Computed values

Crystal, System, Theory, Remark, Result
6L WSe2 (AbA/BcB/CaC/AbA/BcB/CaC), "sites lettered from the bottom, anions in capitals", rev-vdW-DF2 with spin-orbit coupling, not checked against measurements, wavefunction weight on layer 6 from the bottom at the valence band edge Ev 99 %; energy of the conduction band bottom at 0.56 of the Γ-to-K line with the top-side vacuum level set to zero -4.302 eV; layer 1 character of the conduction-band minimum (bottom layer = 1) 27 %; layer 2 character of the conduction-band minimum (bottom layer = 1) 38 %; layer 3 character of the conduction-band minimum (bottom layer = 1) 24 %; layer 4 character of the conduction-band minimum (bottom layer = 1) 9 %
6L WS2 (AbA/BcB/CaC/AbA/BcB/CaC), "sites lettered from the bottom, anions in capitals", HSE06 on r2SCAN+rVV10 geometries, not checked against measurements, wavefunction weight on layer 6 from the bottom at the valence band edge Ev 13 %; conduction band edge at K with respect to the vacuum level above the slab -4.043 eV; layer 1 character of the conduction-band minimum (bottom layer = 1) 100 %; layer 2 character of the conduction-band minimum (bottom layer = 1) 0.00 %; layer 3 character of the conduction-band minimum (bottom layer = 1) 0.00 %; layer 4 character of the conduction-band minimum (bottom layer = 1) 0.00 %
7-layer MoS2 with AbA BcB CaC AbA BcB CaC AbA stacking, "sites lettered from the bottom, anions in capitals", r2SCAN+rVV10, not checked against measurements, wavefunction weight on layer 6 from the bottom at the valence band edge Ev 42 %; wavefunction weight on layer 7 from the bottom at the valence band edge Ev 15 %; conduction band edge at K with respect to the vacuum level above the slab -4.719 eV; layer 1 character of the conduction-band minimum (bottom layer = 1) 100 %; layer 2 character of the conduction-band minimum (bottom layer = 1) 0.00 %; layer 3 character of the conduction-band minimum (bottom layer = 1) 0.00 %